{"compound": "the gas-phase dissociation BCl2(OtBu) → BCl2 + OtBu", "method": "B2GP-PLYP-D3(BJ)//ωB97X-D3(BJ)", "remark": "not checked against measurements", "bond dissociation energy at 0 K [eV]": 5.84}
{"compound": "C2H5 overlayer on Al3Sc(111) with both Al and Sc exposed", "system": "1.16 nm² cell", "method": "rev-vdW-DF2", "remark": "not checked against measurements; at best metastable in rev-vdW-DF2; a forced packing, past saturation", "mean formation energy per adsorbate (12.1 per nm², against CH4(g) and H2(g)) [eV]": 2.87}
{"compound": "gaseous SeO2F", "system": "name: fluorodioxoselenium", "method": "ωB97M-V//ωB97X-D3(BJ)", "remark": "spin-contaminated", "O 2p share of the orbital emptied by vertical ionization [%]": 74, "Se 4s share of the orbital emptied by vertical ionization [%]": 10, "Se 4p share of the orbital emptied by vertical ionization [%]": 8, "F 2p share of the orbital emptied by vertical ionization [%]": 5, "root-mean-square radius of the orbital emptied by vertical ionization [Å]": 1.4}
{"compound": "the reaction Ti(NH)Br3* → Ti(NH)Br2* + Br* on N/Ti-terminated TiN(100)", "method": "rev-vdW-DF2", "Ti-Br distance in the transition state (breaking bond) [Å]": 3.96, "magnitude of the transition state's imaginary frequency (rigid slab) [cm-1]": 29, "net Bader charge on the adsorbate in the transition state [e]": -1.04, "zero-point correction to the forward barrier [eV]": -0.01}
{"compound": "Gd-substituted polar orthorhombic Hf0.5Zr0.5O2 with Gd on 6.25% of cation sites and 1.56% of the O sites vacant to compensate it", "system": "(111) film at -1% biaxial strain, one quasi-random Hf15Zr15Gd2O63 cell, uniform polarization reversal with the polar and spacer layers swapping roles", "method": "LDA", "remark": "the same calculation in r2SCAN+rVV10 missed its lab check; real films switch at far lower fields", "intrinsic coercive field from the path's steepest slope (forward) [MV/cm]": 9.4, "intrinsic coercive field from the path's steepest slope (backward) [MV/cm]": 6.9}
{"compound": "one Ir atom on suspended single-layer 1H-WSe2 with two adjacent Se2 double vacancies, each an empty column", "method": "rev-vdW-DF2 on r2SCAN+rVV10 geometries", "remark": "not checked against measurements; the top is a crossing of two electronic states; assumes that the spin changes freely; leaving the opening costs more", "barrier to pass through the sheet from where it lands [eV]": 0.05, "barrier to pass through the sheet from its deepest site [eV]": 0.43}
{"compound": "α-alumina", "system": "Ir interstitial defect (Ir_i), net spin 0 μB at charge +3 and 1 μB at charge +2, in a metastable form at charge +3", "method": "r2SCAN", "remark": "the same atoms are lower as another defect; this method missed its lab check", "transition level above valence band (+3/+2) [eV]": 3.32, "transition level below conduction band (+3/+2) [eV]": 3.83}
{"compound": "gaseous NiCl2(NH2Me)", "method": "ωB97M(2)//PBE0-D3(BJ)", "energy of the broken-symmetry singlet relative to the triplet [kJ/mol]": 21.8}